First-principles data

Formula	Symmetry	Theory	Result
CaCuO2	C2/m	DFT (r2SCAN)	electron density-of-states effective mass 18 mₑ; CB effective density of states at 300 K 2e+21 cm⁻³; energy offset of the next same-spin conduction band 2.84 eV; mh* 3.0 mₑ; hole DOS mass mdh 9.3 mₑ; hole effective density of states (Nv) at 300 K 7.2e+20 cm⁻³
strontium arsenide SrAs2	P21/m, #11	r²SCAN+rVV10	elastic constant C46 6.0 GPa